When the decomposition of N2H4* to NH2NH* + H* on the (110) surface of molybdenum precovered with ethylbenzene at 1.1 molecules per square nanometer (1.75 nm² cell, PhEt: ethylbenzene) is calculated with harmonic transition-state theory on r²SCAN+rVV10//rev-vdW-DF2 (remark: the same calculation in rev-vdW-DF2 missed its lab check on clean surfaces' barriers; any barrier to entering the layer is left out), the log10 of the reactive sticking coefficient at 300 °C, neglecting site blocking by the layer is 0.0.